First-principles data

r2SCAN ΔSCF on r2SCAN+rVV10 geometries gives a Ti atom (in Cl2Ti; bonded to 2 Cl, and to 4 Ru of the surface) of the adsorbed product of the step TiCl3* → TiCl2* + Cl* (earlier: TiCl4 dissociates at its bond to Cl) on clean Ru(0001) (adsorption density 0.99 nm⁻²) (remark: its lab check passed, but had no case like this; its calibration, in a metal, may not carry over; the product may have lower forms; less sure for a transition metal in a compound) a Ti 2p3/2 core-electron binding energy (CEBE) from EF on a scale anchored to one measured line of 454.26 eV.

DFT-HSE06 gives interstitial Zr in monoclinic ZrO₂ (lowest formation energy configuration for each q) (remark: a doubtful state; not checked against measurements) an E_f(strained) − E_f(unstrained) for q = +4 at EF = E_VBM, hydrostatic ΔV/V0 = -1.5% of 376 meV, an E_f(strained) − E_f(unstrained) for q = +4 at EF = E_VBM, hydrostatic ΔV/V0 = +1.5% of -462 meV, a formation energy at -2% (001) biaxial strain relative to the unstrained crystal, charge state +4, Fermi level at the valence band maximum of 175 meV, a formation energy at +2% (001) biaxial strain relative to the unstrained crystal, charge state +4, Fermi level at the valence band maximum of -491 meV, a formation energy relative to the unstrained crystal at -1% strain under [100] uniaxial stress, charge +4, Fermi energy at the valence band edge of 15 meV and a formation energy relative to the unstrained crystal at +1% strain under [100] uniaxial stress, charge +4, Fermi energy at the valence band edge of -33 meV.

r2SCAN+rVV10 predicts that the reaction Si-Si + HF → Si-F + H-Si of one molecule with one Si-Si bond in hydrogenated amorphous SiC with 42 atomic percent hydrogen (simulated as Si₄₀C₄₄H₆₀) (at one 2.49 Å bond picked for a low product, with the attacked Si bonded to 1 H, 2 C and 1 Si, and the leaving Si to 3 C and 1 Si at angles of 98°, 107° and 135° to the bond) (remark: not checked against measurements; the glass is a bond-switching model) has a pre-reaction complex (PRC) formation energy from the free gas molecule and the empty glass host of -0.37 eV.

r2SCAN ΔSCF on r2SCAN+rVV10 geometries gives a C atom (bonded to H and 2 C; one of 5 alike) of intact adsorbed PhSH on clean Cu(111) (adsorption density 1.14 nm⁻²) (remark: its lab check passed, but had no case like this) a C 1s core-electron binding energy (CEBE) from EF on a scale anchored to one measured line of 284.58 eV.

DFT-HSE06 predicts that Ti on Si's site next to a vacancy of N in β-Si3N4 (P63/m) (charge -3, spin 1, on the N site with 3 Si at a mean 1.74 Å, about Cs symmetry, nucleus: Si with 4 N at 1.67 to 1.77 Å, 2.95 Å from the atom with the most spin, mean of 2 alike) (remark: the ground state is unsure; the isotropic part lacks core polarization) has a ²⁹Si HFC Axx (principal value of smallest magnitude) of -7.99 MHz, a ²⁹Si A-tensor principal component of second-largest magnitude of -9.18 MHz and a largest-magnitude principal component of A(²⁹Si) of -10.0 MHz.

r2SCAN-D4//ωB97X-D3(BJ) gives the removal of one chlorine atom from an isolated CHCl molecule to leave CH (remark: not checked against measurements; a ground state's spin is unsure) a bond cleavage energy at 0 K of 4.32 eV.

harmonic transition-state theory on RPBE//rev-vdW-DF2 gives *Al(CH₃)Cl → *Al(CH₃) + *Cl over W(110) (remark: a bond is so stretched that an adsorbate may be little more than its pieces) a base-10 logarithm of the forward reaction rate constant in s⁻¹ at 200 °C of 12.3, a base-10 logarithm of the forward reaction rate constant in s⁻¹ at 300 °C of 12.3 and a base-10 logarithm of the forward reaction rate constant in s⁻¹ at 400 °C of 12.3.

transition-state theory on CCSD(T)//PBE0-D3(BJ) predicts that the gas-phase reaction Sc(OiPr)3 → ScH(OiPr)2 + Me2CO (remark: not checked against measurements; the saddle lies below the separated products; a lower saddle may have been missed) has a base-10 logarithm of the high-pressure limiting rate constant (in s⁻¹) at 200 °C of -7.2, a base-10 logarithm of the high-pressure limiting rate constant (in s⁻¹) at 300 °C of -2.5 and a base-10 logarithm of the high-pressure limiting rate constant (in s⁻¹) at 400 °C of 0.7.

r2SCAN+rVV10 gives a free-standing (001) film of 6 cation layers cut from anatase (I41/amd) TiO2 (in-plane lattice relaxed, with areas as cut, bare) (remark: not checked against measurements) an effective coordination number (ECN) in cation layer 1 from the surface, top and bottom averaged of 4.9, an effective coordination number (ECN) in cation layer 2 from the surface, top and bottom averaged of 5.5 and an effective coordination number (ECN) in cation layer 3 from the surface, top and bottom averaged of 5.5.

r2SCAN+rVV10 predicts that a C atom (in C4H10O3P; bonded to 2 H and 2 C; C-C 1.52 Å) of reacted BuPO3H2 (split into C4H10O3P (on Si) and H (on O)) on dried amorphous SiO2, with strained, exposed Si and 1.4 free OH per nm² (coverage 0.69 per nm²) (remark: one small patch, and a learned potential made the glass; the surface is metastable, as it has a lower form; other products may be lower) has a d(C–H) of 1.10 Å and a vertical distance above the highest heavy atom of the adsorbate-free surface of 3.2 Å.

RPBE//rev-vdW-DF2 gives the reaction Ti(NH2)I3* → Ti(NH2)I2* + I* on N/Ti-terminated TiN(100) (remark: this method puts whole depositions too far uphill) an energy of reaction with all species adsorbed separately of 0.37 eV.

harmonic transition-state theory on r2SCAN+rVV10//rev-vdW-DF2 predicts that Al(N(CH₃)₂)3 → Al(N(CH₃)₂)2 + N(CH₃)₂ (all species adsorbed, IrAl(110), Al/Ir termination) (remark: the same calculation in rev-vdW-DF2 missed its lab check on barriers) has a base-10 logarithm of the forward reaction rate constant in s⁻¹ at 200 °C of 5.7, a base-10 logarithm of the forward reaction rate constant in s⁻¹ at 300 °C of 6.9, a base-10 logarithm of the forward reaction rate constant in s⁻¹ at 400 °C of 7.6, a log₁₀(k_−1/s⁻¹), reverse step, per site with θ = 1 for each reacting adsorbate, T = 300 °C of 5.3 and a log10 of the reactive sticking coefficient at 300 °C of 0.0.

DFT-HSE06 predicts that a Ca dopant on an Al site in aluminum nitride (AlN) (M_tot = 2 μ_B at q = +1, M_tot = 1 μ_B at q = 0) has a mass-weighted structural difference ΔQ = (Σ mi ΔR_i²)^½ between charge states +1 and 0 of 1.43 amu^½ Å and a maximum displacement of any atom between the q = +1 and q = 0 geometries of 0.14 Å.

ωB97M-V/SMD//B3LYP-D4 gives aqueous Sc-N scission with the HF/H₃O⁺ pair as the etchant (Sc(OH)₂(H₂O)-NHSc(OH)₂(H₂O) cluster for ScN) (via initial addition of the incoming ligand to the metal, 1 M etchant as a preformed complex, 3 added explicit waters) (remark: this method missed its lab check; includes the metal's uptake of water; the metal may hold too few waters; forms with a further bridge, which can be much lower, were left out) a relative Gibbs energy of the pre-reactive complex (25 °C, separated reactants as zero) of -159.5 kJ/mol, a ΔG of TS1 for Sc-F bond formation at 25 °C with respect to the separate reactants of -115.3 kJ/mol, a ΔG of the intermediate vs. separated reactants (bond intact, new ligand other than H2O on the metal, 25 °C) of -187.0 kJ/mol and a ΔG(separated reactants → product complex) at 25 °C of -208.9 kJ/mol.

r2SCAN+rVV10//rev-vdW-DF2 gives the loss of one H atom from adsorbed CH₃C(C)CH₂ to the Al/Co-terminated CoAl(110) surface, leaving CH₃C(C)CH* and H* (remark: the same calculation in rev-vdW-DF2 missed its lab check; the slab's lower magnetic state isn't used) a barrier height from the adsorbed reactant to the transition state of 0.79 eV.

DFT-HSE06 gives N_O in amorphous In-Ga-Zn-O (In:Ga:Zn = 2:1:3) (site: O, original bonds: O–Zn 1.88 Å, O–Zn 1.92 Å, O–In 2.04 Å) (remark: a learned potential made the glass; not checked against measurements, and a related check on crystals missed; a single hole may be bound too weakly; one site in one model) an E_CBM - E(0/−) of 0.15 eV and an E(0/−) - E_VBM of 2.11 eV.

DFT-HSE06 predicts that a substitutional Ni atom in cubic diamond (C) (lowest formation energy configuration for each q) has a lowest principal value of the elastic dipole tensor for q = +1, EF = E_VBM (positive = expansive) of 16.9 eV, a second-largest principal value of the elastic dipole tensor Pij at q = +1 with the Fermi level at the valence band edge (positive sign for expansion) of 17.2 eV and a largest principal value of the elastic dipole tensor in charge state +1 with the Fermi level at the VBM (positive for lattice expansion) of 32.7 eV.

PBEsol on rescaled r2SCAN geometries gives a freestanding (001) thin film (t = 1.7 nm) of titanium silicide (TiSi₂) (Fddd) (thickness of 8 atomic layers, top surface covered by an ordered layer of adsorbed oxygen at 5.1 atoms nm⁻², lattice parameters ordered a < b < c) a DOS at EF per conductor atom of 0.448 states/(eV atom).

HSE06+rVV10 on r2SCAN+rVV10 geometries predicts that one Ag atom on free-standing monolayer 1H-MoS2 with two S vacancies, one in each face and as close as they can be, at 2% biaxial tension (remark: not checked against measurements) has an out-of-plane migration barrier through the layer from the landing site of 2.51 eV.

non-spin-polarized r2SCAN+rVV10//rev-vdW-DF2 in VASP predicts that the surface reaction MoOF₄(ads) + BH₂(ads) → MoOF₃(ads) + BH₂F(ads) on Mo(110) (remark: the same calculation in rev-vdW-DF2 missed its lab check; these minima needn't be the lowest) has an activation barrier of the forward step, referenced to the local minimum just before the saddle point of 0.906 eV and a reverse barrier height measured from the first local minimum past the saddle point of 0.796 eV.

binary-encounter-Bethe (BEB) theory on Hartree-Fock orbitals with an ωB97M-V threshold gives gaseous HfCl2Br2 (name: dibromodichlorohafnium) (remark: not checked against measurements; Hartree-Fock's electronic state may differ from DFT's) a total electron impact ionisation cross-section at 12 eV of 0.131 Å², a total electron impact ionisation cross-section at 15 eV of 2.02 Å², a total electron impact ionisation cross-section at 20 eV of 6.56 Å², a total electron impact ionisation cross-section at 30 eV of 12.0 Å², a total electron impact ionisation cross-section at 50 eV of 16.0 Å² and a total electron impact ionisation cross-section at 70 eV of 16.6 Å².

LAK on r2SCAN geometries predicts that a Zn atom (bonded to 4 O at 1.93 to 2.05 Å) (the higher in coupling of 2 such) in amorphous gallium-zinc oxide (1:5 Ga:Zn) (defect-free, melt-quenched sample 2) (remark: such values missed their lab check; a learned potential made the glass) has a C_Q (e²qQ/h) of ⁶⁷Zn of 21.6 MHz.

r2SCAN-D4//ωB97X-D3(BJ) gives gaseous TiF⁺ (triplet, cation of: titanium monofluoride) (remark: the singlet is spin-contaminated, so the true gap is probably about twice this) a ΔE_elec(singlet − triplet) of 0.38 eV.

DFT-r2SCAN predicts that the hcp Ru(0001) / Nb-terminated A15 Nb3Al(001) junction (listed bottom to top, common cell with 17:4 surface unit cells, peak strain 1.6%, successive crystals' close-packed directions rotated 7°) (remark: an idealized interface) has an interlayer distance, lower Ru to upper Nb₃Al of 0.42 Å, a shortest Ru-Al distance between the lower Ru and the upper Nb₃Al of 2.57 Å and a shortest Ru-Nb distance between the lower Ru and the upper Nb₃Al of 2.52 Å.